Calculated properties

Within GGA-PBEsol, Mg2TeF2 (space group I4/mmm) is found to have a lowest optical phonon frequency at Γ (imaginary shown as negative) of 83.17 1/cm.
wurtzite indium(III) phosphide (space group P6_3mc, No. 186) was studied in Vashishta (force field), where its lowest optical phonon frequency at Γ (imaginary shown as negative) equals 78.57 1/cm.